DFT results

According to DFT-r2SCAN, In$_5$PAsSb$_3$ [#44] has an E$_{form}$ of -0.26 eV/atom.
According to OFR2, RuAl$_{12}$ [#204] (remark: doubtful: it includes the strain energy of another functional's geometry) has an E$_{form}$ of -0.18 eV/atom.
According to TM, Ru$_4$NiSi$_5$ [#12] (remark: doubtful: it includes the strain energy of another functional's geometry) has an E$_{form}$ of -0.65 eV/atom.
At the SevenNet-l3i5 (machine-learned potential) level, Sr2TcO4 [I4/mmm] shows an E$_{form}$ of -2.29 eV/atom.
According to DFT-HSE06, Mn$_2$TiS$_4$ [#12] (remark: doubtful: it includes the strain energy of another functional's geometry) has an E$_{form}$ of -0.92 eV/atom.
According to MACE-MPA-0+D3(BJ) (machine-learned potential), Mg$_3$ZnGe$_2$Si$_2$O$_{12}$ [#1] has an E$_{form}$ of -2.55 eV/atom.
At the r2SCAN+rVV10 level, IrAlF6 [R-3] shows an E$_{form}$ of -2.69 eV/atom.
According to vdW-DF2, Ti2ZrNi4Si4 [Immm] has an E$_{form}$ of -0.59 eV/atom.
At the PET-MAD-S 1.6 (machine-learned potential) level, In6GaN7 [R-3] shows an E$_{form}$ of 0.04 eV/atom.
At the DFT-HSE06 level, Ba$_4$Cd$_2$AsP$_3$ [#8] shows an E$_{form}$ of -0.98 eV/atom.
In the lab, AuSn4 (η, Aea2) shows a formation enthalpy of -38.7 kJ/mol (273 K). According to DFT-r2SCAN, AuSn$_4$ [#88] has an E$_{form}$ of 0.07 eV/atom.
According to DFT (LDA), AgGaP$_2$S$_6$ [#5] (remark: doubtful: it includes the strain energy of another functional's geometry) has an E$_{form}$ of -0.40 eV/atom.